We ran PBEsol on HSE06 geometries on the lanthanum-tantalum pair (La(Hf)–Ta(Hf)) in ferroelectric orthorhombic HfO₂ (charge +1, spin 1/2, about C1 symmetry, nucleus: Hf with 7 O at 2.03 to 2.28 Å, 4.0 Å from the atom with the most spin) (remark: a lower, rearranged state exists; the electron may be partly the host's own) and found that its net spin on the atom (in its Voronoi cell) is 0.007 electrons. We ran r2SCAN on HSE06 geometries on mercury incorporated on the silicon sublattice in 4H-SiC (4H polytype, charge +1, spin 3/2, on the hexagonal site of Si, about C3v symmetry, nucleus: C with 4 Si at 1.88 to 1.89 Å, 2.87 Å from the atom with the most spin, mean of 6 alike) and found that its net spin on the atom (in its Voronoi cell) is 0.059 electrons.